* orthorhombic cadmium stannate [Pbam], Ge dopant on a Cd site (Ge(Cd)), 25% Ge: DFT-HSE06 lattice constant a 5.815 Å, lattice constant b 9.748 Å, lattice constant c 3.217 Å, mean distance from the doped site to its 6 nearest neighbours 2.470 Å, change in volume per atom 2.617 %
* rhombohedral Zn7Se5Te2 [R3m], P dopant on a Se site (P(Se)) (site 2 of 5), 1 in 15: DFT-r2SCAN lattice constant a 4.076 Å, lattice constant c 70.58 Å, mean distance from the doped site to its 4 nearest neighbours 2.308 Å, change in volume per atom -0.744 %
* tetragonal strontium lanthanum rhodium nitride SrLaRh2N2 [P-4m2], O dopant on a N site (O(N)), 1 in 8: DFT-r2SCAN lattice constant a 3.810 Å, lattice constant c 7.548 Å, mean distance from the doped site to its 2 nearest neighbours 1.984 Å, change in volume per atom -0.126 %
* orthorhombic vanadium pentoxide [Fdd2]: DFT-r2SCAN lattice constant a 10.14 Å, lattice constant b 19.97 Å
* rhombohedral indium gallium arsenide In2GaAs3 [R3], Si dopant on a Ga site (Si(Ga)) (site 1 of 2), 1 in 4: DFT-r2SCAN lattice constant a 7.317 Å, lattice constant c 20.64 Å, mean distance from the doped site to its 4 nearest neighbours 2.423 Å, change in volume per atom 0.375 %
* trigonal Cd2Zn4S3Te3 [P3m1], In dopant on a Cd site (In(Cd)) (next to 3 S and 1 Te), 1 in 8: DFT-r2SCAN lattice constant a 4.180 Å, lattice constant c 20.70 Å, mean distance from the doped site to its 4 nearest neighbours 2.674 Å, change in volume per atom 0.711 %
* Hf8Si [I4/mmm], Zr substituting for Hf (next to 10 Hf and 2 Si), 1 in 24: DFT-r2SCAN lattice constant a 9.395 Å, lattice constant c 4.268 Å, mean distance from the doped site to its 12 nearest neighbours 3.097 Å, change in volume per atom 0.148 %
* monoclinic Hf2Ni2Zn3 intermetallic [C2/m]: DFT-r2SCAN lattice constant a 8.883 Å, lattice constant b 4.041 Å, lattice constant c 6.224 Å, density 10.69 g/cm³, mean distance to the nearest neighbour 2.493 Å, β of the conventional cell 111.2 °
* epsilon-tantalum nitride [P-62m], Cr dopant on a Ta site (Cr(Ta)) (6-fold site), 16.7% Cr: DFT-r2SCAN lattice constant a 5.171 Å, lattice constant c 2.877 Å, change in volume per atom -2.248 %
* orthorhombic perovskite zinc metagermanate: DFT-HSE06 lattice constant a 5.071 Å, lattice constant b 7.306 Å, lattice constant c 4.990 Å
* trigonal ordered HfS1.6Se0.4 [P3m1], As dopant on a S site (As(S)) (site 6 of 8), 1 in 24: r²SCAN+D3(BJ) lattice constant a 3.655 Å, lattice constant c 29.61 Å, mean distance from the doped site to its 3 nearest neighbours 2.631 Å, change in volume per atom -0.318 %
* triclinic Ca3PtZn3 intermetallic [P-1]: DFT-r2SCAN lattice constant a 4.234 Å, lattice constant b 5.776 Å, lattice constant c 14.64 Å
* tetragonal rubidium sodium mercury fluoride Rb2NaHgF6 [I4/m], Cs dopant on a Rb site (Cs(Rb)), 25% Cs: DFT-PBEsol lattice constant a 6.241 Å, lattice constant c 8.861 Å, mean distance from the doped site to its 12 nearest neighbours 3.158 Å, change in volume per atom 1.568 %
* β-zinc diphosphide, Br dopant on a Zn site (Br(Zn)) (site 1 of 2), 1 in 16: DFT-r2SCAN lattice constant a 8.934 Å, lattice constant b 7.269 Å, lattice constant c 7.570 Å, mean distance from the doped site to its 4 nearest neighbours 2.738 Å, change in volume per atom 1.860 %
* orthorhombic yttrium tantalum oxide Y3TaO7 [Cmcm], Mo dopant on a Ta site (Mo(Ta)), 1 in 4: DFT-r2SCAN lattice constant a 7.398 Å, lattice constant b 10.47 Å, lattice constant c 7.458 Å, mean distance from the doped site to its 6 nearest neighbours 1.965 Å, change in volume per atom -0.348 %
* Gd2S3-type Y2O3 [Pnma]: DFT-HSE06 lattice constant a 5.951 Å, lattice constant b 3.304 Å, lattice constant c 12.93 Å, density 5.899 g/cm³, mean distance to the nearest neighbour 2.257 Å, mean distance from Y to its 7 nearest neighbours 2.363 Å; vs measured: Y2O3 (cubic, Ia-3): density = 5.03 g/cm³ (X-ray density)
* Ca3Mg4Sc [P4/mmm], Eu substituting for Ca (next to 5 Ca, 8 Mg and 1 Sc), 1 in 12: DFT-PBEsol lattice constant a 3.761 Å, lattice constant c 15.92 Å, mean distance from the doped site to its 14 nearest neighbours 3.581 Å, change in volume per atom 0.062 %
* orthorhombic In3Al2As4Sb [Imm2]: DFT-HSE06 lattice constant a 4.252 Å, lattice constant b 4.269 Å, lattice constant c 30.12 Å, density 4.980 g/cm³, mean distance to the nearest neighbour 2.570 Å, shortest distance between two atoms 2.501 Å
* hexagonal BaZnGa intermetallic [P-6m2]: DFT-r2SCAN lattice constant a 4.387 Å, lattice constant c 5.161 Å
* hexagonal zirconium zinc antimonide Zr5ZnSb3 [P6_3/mcm]: DFT-r2SCAN lattice constant a 8.638 Å, lattice constant c 5.850 Å; vs measured: a = 8.607, c = 5.836 Å (Mn5Si3 type, Zn-filled)
* tetragonal SrAu2Zn2 intermetallic [I4/mmm]: DFT-r2SCAN lattice constant a 4.260 Å, lattice constant c 11.75 Å
* Pd2Au2Cu [C2/m]: DFT-r2SCAN lattice constant a 8.857 Å, lattice constant b 3.875 Å, lattice constant c 8.937 Å, density 14.52 g/cm³, mean distance to the nearest neighbour 2.751 Å, β of the conventional cell 90.38 °
* orthorhombic platinum antimonide Pt3Sb2 [Ibam]: DFT-r2SCAN lattice constant a 6.538 Å, lattice constant b 11.01 Å, lattice constant c 5.362 Å, density 14.26 g/cm³, mean distance to the nearest neighbour 2.606 Å, shortest distance between two atoms 2.590 Å
* calcite calcium carbonate [R-3c], P dopant on an O site (P(O)), 1 in 24: DFT-HSE06 lattice constant a 5.056 Å, lattice constant c 17.54 Å, mean distance from the doped site to its nearest neighbour 1.746 Å, change in volume per atom 4.150 %
* Rb2CdNiF6 [Fm-3m]: DFT-PBEsol (remark: not the ground state) lattice constant a 8.441 Å
* L-Mg2NF: DFT-HSE06 lattice constant a 4.166 Å, lattice constant c 10.07 Å, density 3.102 g/cm³, mean distance to the nearest neighbour 2.118 Å, shortest distance between two atoms 2.118 Å; vs measured: a = 4.186, c = 10.042 Å (tetragonal, powder X-ray diffraction), density = 3.07 g/cm³ (tetragonal, X-ray density, powder X-ray diffraction)
* rhombohedral Al6C3N2 [R-3m], Mn dopant on an Al site (Mn(Al)) (next to 1 C and 3 N), 1 in 24: DFT-r2SCAN lattice constant a 3.267 Å, lattice constant c 40.25 Å, mean distance from the doped site to its 4 nearest neighbours 2.084 Å, change in volume per atom 0.658 %
* orthorhombic TiTaMo2Al8 intermetallic [Imm2]: DFT-r2SCAN lattice constant a 3.905 Å, lattice constant b 7.738 Å, lattice constant c 12.19 Å
* hexagonal Li2Ba2SbBi [P-6m2], As dopant on a Bi site (As(Bi)), 1 in 4: DFT-r2SCAN lattice constant a 4.918 Å, lattice constant c 9.195 Å, mean distance from the doped site to its 3 nearest neighbours 2.681 Å, change in volume per atom -2.342 %
* YSc3Cu4 [P4/mmm]: DFT-r2SCAN lattice constant a 4.658 Å, lattice constant c 6.601 Å
* hexagonal V4C2PS [P-6m2]: DFT-PBEsol lattice constant a 3.052 Å, lattice constant c 10.74 Å, density 5.573 g/cm³, mean distance to the nearest neighbour 2.136 Å, shortest distance between two atoms 2.040 Å
* TeSe3O [P1], Bi substituting for Se (site 4 of 6), 1 in 18: DFT-r2SCAN lattice constant a 4.401 Å, lattice constant b 6.280 Å, lattice constant c 10.22 Å, mean distance from the doped site to its 2 nearest neighbours 2.995 Å, change in volume per atom -2.548 %